Computed values

tantalum nickel telluride TaNi$_2$Te$_3$ in P2$_1$/m, relaxed using the r2SCAN functional, b the shortest axis and c the longest | PBEsol + Boltzmann transport with a constant relaxation time (remark: the same calculation in r2SCAN missed its lab check on Hall coefficients for a constant mean free path; without dispersion, so weakly bound layers or chains may lie too far apart; the mean Hall coefficient's sign depends on the scattering that is assumed; so anisotropic that a polycrystal's value can lie far from the mean) | ordinary ⟨R$_H$⟩ (295 K, B → 0, orientation average) -9.86 ×10⁻¹⁰ m³/C
dinickel germanide (Ni$_2$Ge) in P6$_3$/mmc, structure optimized with r2SCAN | r²SCAN + Boltzmann transport with a constant mean free path (remark: this method missed its lab check; the lattice has imaginary phonons at 295 K in one or more functionals) | ordinary Hall effect (OHE) coefficient in a weak a-axis magnetic field at 295 K (negative for electrons) 0.569 ×10⁻¹⁰ m³/C | ordinary Hall coefficient R$_0$ in the low-field limit (T = 295 K, H ∥ c, negative for electrons) 0.901 ×10⁻¹⁰ m³/C | ordinary ⟨R$_H$⟩ (295 K, B → 0, orientation average) 0.680 ×10⁻¹⁰ m³/C
palladium triphosphide (PdP$_3$) in Im-3, structure optimized with r2SCAN | r²SCAN with spin–orbit coupling + Boltzmann transport with a constant mean free path (remark: the same calculation in r2SCAN missed its lab check) | ordinary R$_H$ at 295 K (low-field limit, negative if electron-like) 4.31 ×10⁻¹⁰ m³/C
Mo$_3$S$_3$Br in R-3, structure optimized with r2SCAN | r²SCAN with spin–orbit coupling + Boltzmann transport with a constant mean free path (remark: the same calculation in r2SCAN missed its lab check; a component's sign depends on the scattering that is assumed) | ordinary Hall effect (OHE) coefficient in a weak a-axis magnetic field at 295 K (negative for electrons) 2.47 ×10⁻¹⁰ m³/C | ordinary Hall coefficient R$_0$ in the low-field limit (T = 295 K, H ∥ c, negative for electrons) 0.452 ×10⁻¹⁰ m³/C | ordinary ⟨R$_H$⟩ (295 K, B → 0, orientation average) 1.80 ×10⁻¹⁰ m³/C
yttrium aluminum germanide Y$_2$AlGe$_3$ in Pnma, relaxed using the r2SCAN functional, b the shortest axis and c the longest | r²SCAN + Boltzmann transport with a constant mean free path (remark: this method missed its lab check; a component's sign depends on the scattering that is assumed; the bands' parts of the mean Hall coefficient nearly cancel, so unequal scattering could change even its sign; so anisotropic that a polycrystal's value can lie far from the mean) | ordinary Hall effect (OHE) coefficient in a weak a-axis magnetic field at 295 K (negative for electrons) -7.39 ×10⁻¹⁰ m³/C | 295 K ordinary Hall coeff. (low field, B along b, − for electrons, + for holes) -0.081 ×10⁻¹⁰ m³/C | ordinary Hall coefficient R$_0$ in the low-field limit (T = 295 K, H ∥ c, negative for electrons) 6.46 ×10⁻¹⁰ m³/C | ordinary ⟨R$_H$⟩ (295 K, B → 0, orientation average) -0.340 ×10⁻¹⁰ m³/C
niobium cobalt phosphide Nb$_4$CoP in P4/mcc, structure optimized with r2SCAN | HSE06 + Boltzmann transport with a constant relaxation time (remark: the same calculation in r2SCAN missed its lab check on Hall coefficients for a constant mean free path; the mean Hall coefficient's sign depends on the scattering that is assumed) | ordinary Hall effect (OHE) coefficient in a weak a-axis magnetic field at 295 K (negative for electrons) -27.8 ×10⁻¹⁰ m³/C | ordinary Hall coefficient R$_0$ in the low-field limit (T = 295 K, H ∥ c, negative for electrons) -26.3 ×10⁻¹⁰ m³/C | ordinary ⟨R$_H$⟩ (295 K, B → 0, orientation average) -27.3 ×10⁻¹⁰ m³/C
lutetium thallium carbide Lu$_3$TlC in Pm-3m, structure optimized with r2SCAN | PBEsol + Boltzmann transport with a constant relaxation time (remark: the same calculation in r2SCAN missed its lab check on Hall coefficients for a constant mean free path; its Fermi surface is small, so slight doping could change this greatly) | ordinary R$_H$ at 295 K (low-field limit, negative if electron-like) -217 ×10⁻¹⁰ m³/C
TiIrSi in Pnma, r2SCAN structure, axes b < a < c | r²SCAN + Boltzmann transport with a constant relaxation time (remark: this method missed its lab check on Hall coefficients for a constant mean free path; a component's sign depends on the scattering that is assumed) | ordinary Hall effect (OHE) coefficient in a weak a-axis magnetic field at 295 K (negative for electrons) -1.36 ×10⁻¹⁰ m³/C | 295 K ordinary Hall coeff. (low field, B along b, − for electrons, + for holes) -0.972 ×10⁻¹⁰ m³/C | ordinary Hall coefficient R$_0$ in the low-field limit (T = 295 K, H ∥ c, negative for electrons) -1.22 ×10⁻¹⁰ m³/C | ordinary ⟨R$_H$⟩ (295 K, B → 0, orientation average) -1.19 ×10⁻¹⁰ m³/C
AuTlSb in Pna21, r2SCAN structure, axes c < a < b | HSE06 + Boltzmann transport with a constant mean free path (remark: the same calculation in r2SCAN missed its lab check; without dispersion, so weakly bound layers or chains may lie too far apart; so anisotropic that a polycrystal's value can lie far from the mean) | ordinary Hall effect (OHE) coefficient in a weak a-axis magnetic field at 295 K (negative for electrons) 26.8 ×10⁻¹⁰ m³/C | 295 K ordinary Hall coeff. (low field, B along b, − for electrons, + for holes) 19.1 ×10⁻¹⁰ m³/C | ordinary Hall coefficient R$_0$ in the low-field limit (T = 295 K, H ∥ c, negative for electrons) 11.8 ×10⁻¹⁰ m³/C | ordinary ⟨R$_H$⟩ (295 K, B → 0, orientation average) 19.2 ×10⁻¹⁰ m³/C
β-yttrium trialuminide, structure optimized with r2SCAN | HSE06 + Boltzmann transport with a constant relaxation time (remark: the same calculation in r2SCAN missed its lab check on Hall coefficients for a constant mean free path; the mean Hall coefficient's sign depends on the scattering that is assumed) | ordinary Hall effect (OHE) coefficient in a weak a-axis magnetic field at 295 K (negative for electrons) -1.07 ×10⁻¹⁰ m³/C | ordinary Hall coefficient R$_0$ in the low-field limit (T = 295 K, H ∥ c, negative for electrons) -8.19 ×10⁻¹⁰ m³/C | ordinary ⟨R$_H$⟩ (295 K, B → 0, orientation average) -3.44 ×10⁻¹⁰ m³/C
barium iridium phosphide BaIr$_2$P$_2$ in I4/mmm, structure optimized with r2SCAN | PBEsol + Boltzmann transport with a constant mean free path (remark: the same calculation in r2SCAN missed its lab check; a component's sign depends on the scattering that is assumed) | ordinary Hall effect (OHE) coefficient in a weak a-axis magnetic field at 295 K (negative for electrons) -1.05 ×10⁻¹⁰ m³/C | ordinary Hall coefficient R$_0$ in the low-field limit (T = 295 K, H ∥ c, negative for electrons) 0.608 ×10⁻¹⁰ m³/C | ordinary ⟨R$_H$⟩ (295 K, B → 0, orientation average) -0.497 ×10⁻¹⁰ m³/C
PtPb$_4$ intermetallic in P4/nbm, structure optimized with r2SCAN | LAK + Boltzmann transport with a constant relaxation time (remark: the same calculation in r2SCAN missed its lab check on Hall coefficients for a constant mean free path; the mean Hall coefficient's sign depends on the scattering that is assumed) | ordinary Hall effect (OHE) coefficient in a weak a-axis magnetic field at 295 K (negative for electrons) 1.57 ×10⁻¹⁰ m³/C | ordinary Hall coefficient R$_0$ in the low-field limit (T = 295 K, H ∥ c, negative for electrons) -3.34 ×10⁻¹⁰ m³/C | ordinary ⟨R$_H$⟩ (295 K, B → 0, orientation average) -0.070 ×10⁻¹⁰ m³/C
niobium nickel silicide NbNiSi in Pnma, relaxed using the r2SCAN functional, b the shortest axis and c the longest | HSE06 + Boltzmann transport with a constant mean free path (remark: the same calculation in r2SCAN missed its lab check; a component's sign depends on the scattering that is assumed) | ordinary Hall effect (OHE) coefficient in a weak a-axis magnetic field at 295 K (negative for electrons) -2.12 ×10⁻¹⁰ m³/C | 295 K ordinary Hall coeff. (low field, B along b, − for electrons, + for holes) -0.952 ×10⁻¹⁰ m³/C | ordinary Hall coefficient R$_0$ in the low-field limit (T = 295 K, H ∥ c, negative for electrons) -3.20 ×10⁻¹⁰ m³/C | ordinary ⟨R$_H$⟩ (295 K, B → 0, orientation average) -2.09 ×10⁻¹⁰ m³/C
PuNi3-type YIr$_3$, structure optimized with r2SCAN | r²SCAN + Boltzmann transport with a constant mean free path (remark: this method missed its lab check; the bands' parts of the mean Hall coefficient nearly cancel, so unequal scattering could change even its sign) | ordinary Hall effect (OHE) coefficient in a weak a-axis magnetic field at 295 K (negative for electrons) 0.593 ×10⁻¹⁰ m³/C | ordinary Hall coefficient R$_0$ in the low-field limit (T = 295 K, H ∥ c, negative for electrons) 1.25 ×10⁻¹⁰ m³/C | ordinary ⟨R$_H$⟩ (295 K, B → 0, orientation average) 0.813 ×10⁻¹⁰ m³/C
Ti$_2$Pd$_3$ intermetallic in Cmcm, structure relaxed with r2SCAN, axes chosen so that a > b > c | r²SCAN + Boltzmann transport with a constant relaxation time (remark: this method missed its lab check on Hall coefficients for a constant mean free path; the mean Hall coefficient's sign depends on the scattering that is assumed) | ordinary Hall effect (OHE) coefficient in a weak a-axis magnetic field at 295 K (negative for electrons) 1.63 ×10⁻¹⁰ m³/C | 295 K ordinary Hall coeff. (low field, B along b, − for electrons, + for holes) -2.00 ×10⁻¹⁰ m³/C | ordinary Hall coefficient R$_0$ in the low-field limit (T = 295 K, H ∥ c, negative for electrons) -5.65 ×10⁻¹⁰ m³/C | ordinary ⟨R$_H$⟩ (295 K, B → 0, orientation average) -2.01 ×10⁻¹⁰ m³/C
BaCu intermetallic in P6$_3$/mmc, structure optimized with r2SCAN | HSE06 + Boltzmann transport with a constant mean free path (remark: the same calculation in r2SCAN missed its lab check; without dispersion, so weakly bound layers or chains may lie too far apart; a component's sign depends on the scattering that is assumed) | ordinary Hall effect (OHE) coefficient in a weak a-axis magnetic field at 295 K (negative for electrons) -5.05 ×10⁻¹⁰ m³/C | ordinary Hall coefficient R$_0$ in the low-field limit (T = 295 K, H ∥ c, negative for electrons) -0.712 ×10⁻¹⁰ m³/C | ordinary ⟨R$_H$⟩ (295 K, B → 0, orientation average) -3.61 ×10⁻¹⁰ m³/C
LuRhSn in P-62m, r2SCAN structure | HSE06 + Boltzmann transport with a constant relaxation time (remark: the same calculation in r2SCAN missed its lab check on Hall coefficients for a constant mean free path) | ordinary Hall effect (OHE) coefficient in a weak a-axis magnetic field at 295 K (negative for electrons) 2.35 ×10⁻¹⁰ m³/C | ordinary Hall coefficient R$_0$ in the low-field limit (T = 295 K, H ∥ c, negative for electrons) 9.27 ×10⁻¹⁰ m³/C | ordinary ⟨R$_H$⟩ (295 K, B → 0, orientation average) 4.66 ×10⁻¹⁰ m³/C
Y$_2$Al intermetallic in Pnma, relaxed using the r2SCAN functional, b the shortest axis and c the longest | PBEsol + Boltzmann transport with a constant relaxation time (remark: the same calculation in r2SCAN missed its lab check on Hall coefficients for a constant mean free path) | ordinary Hall effect (OHE) coefficient in a weak a-axis magnetic field at 295 K (negative for electrons) 2.07 ×10⁻¹⁰ m³/C | 295 K ordinary Hall coeff. (low field, B along b, − for electrons, + for holes) 0.617 ×10⁻¹⁰ m³/C | ordinary Hall coefficient R$_0$ in the low-field limit (T = 295 K, H ∥ c, negative for electrons) -10.8 ×10⁻¹⁰ m³/C | ordinary ⟨R$_H$⟩ (295 K, B → 0, orientation average) -2.69 ×10⁻¹⁰ m³/C
fcc potassium, structure optimized with r2SCAN | r²SCAN + Boltzmann transport with a constant relaxation time (remark: this method missed its lab check on Hall coefficients for a constant mean free path) | ordinary R$_H$ at 295 K (low-field limit, negative if electron-like) -4.80 ×10⁻¹⁰ m³/C
palladium thallium selenide Pd$_3$Tl$_2$Se$_2$ in R-3m, structure optimized with r2SCAN | HSE06 + Boltzmann transport with a constant mean free path (remark: the same calculation in r2SCAN missed its lab check) | ordinary Hall effect (OHE) coefficient in a weak a-axis magnetic field at 295 K (negative for electrons) -2.61 ×10⁻¹⁰ m³/C | ordinary Hall coefficient R$_0$ in the low-field limit (T = 295 K, H ∥ c, negative for electrons) -5.71 ×10⁻¹⁰ m³/C | ordinary ⟨R$_H$⟩ (295 K, B → 0, orientation average) -3.65 ×10⁻¹⁰ m³/C
tungsten cobalt boride W$_3$CoB$_3$ in Cmcm, r2SCAN-optimized geometry with lattice parameters a < b < c | r²SCAN with spin–orbit coupling + Boltzmann transport with a constant relaxation time (remark: the same calculation in r2SCAN missed its lab check on Hall coefficients for a constant mean free path; the mean Hall coefficient's sign depends on the scattering that is assumed) | ordinary Hall effect (OHE) coefficient in a weak a-axis magnetic field at 295 K (negative for electrons) 9.51 ×10⁻¹⁰ m³/C | 295 K ordinary Hall coeff. (low field, B along b, − for electrons, + for holes) 1.58 ×10⁻¹⁰ m³/C | ordinary Hall coefficient R$_0$ in the low-field limit (T = 295 K, H ∥ c, negative for electrons) -6.01 ×10⁻¹⁰ m³/C | ordinary ⟨R$_H$⟩ (295 K, B → 0, orientation average) 1.69 ×10⁻¹⁰ m³/C
LuAu$_3$Al$_7$ intermetallic in R-3c, structure optimized with r2SCAN | r²SCAN with spin–orbit coupling + Boltzmann transport with a constant mean free path (remark: the same calculation in r2SCAN missed its lab check; so anisotropic that a polycrystal's value can lie far from the mean) | ordinary Hall effect (OHE) coefficient in a weak a-axis magnetic field at 295 K (negative for electrons) 10.9 ×10⁻¹⁰ m³/C | ordinary Hall coefficient R$_0$ in the low-field limit (T = 295 K, H ∥ c, negative for electrons) 4.77 ×10⁻¹⁰ m³/C | ordinary ⟨R$_H$⟩ (295 K, B → 0, orientation average) 8.83 ×10⁻¹⁰ m³/C
Cu3Au-type PtCu$_3$, structure optimized with r2SCAN | HSE06 + Boltzmann transport with a constant mean free path (remark: the same calculation in r2SCAN missed its lab check; the mean Hall coefficient's sign depends on the scattering that is assumed) | ordinary R$_H$ at 295 K (low-field limit, negative if electron-like) 1.18 ×10⁻¹⁰ m³/C
Hf2PdH2 in I4/mmm, r2SCAN structure | r²SCAN + Boltzmann transport with a constant mean free path (remark: this method missed its lab check; a component's sign depends on the scattering that is assumed) | ordinary Hall effect (OHE) coefficient in a weak a-axis magnetic field at 295 K (negative for electrons) -1.23 ×10⁻¹⁰ m³/C | ordinary Hall coefficient R$_0$ in the low-field limit (T = 295 K, H ∥ c, negative for electrons) -0.261 ×10⁻¹⁰ m³/C | ordinary ⟨R$_H$⟩ (295 K, B → 0, orientation average) -0.905 ×10⁻¹⁰ m³/C